First-principles data

unsupported (100) nanosheet of 7 cation layers taken from cubic rock-salt MgO (Fm-3m), bare 3×3 supercell of 79 Å² with 1 Be substituting for Mg, dopants in the surface cation layer by r2SCAN on r2SCAN+rVV10 geometries (remark: the same calculation in r2SCAN+rVV10 missed its lab check) → E_seg(Be) vs. slab center, negative means segregation is favored -0.221 eV per Be